DFT results

rhombohedral Al2 C2 N1 Nb5 (space group R-3m) by r2SCAN => ΔEf -0.74 eV per atom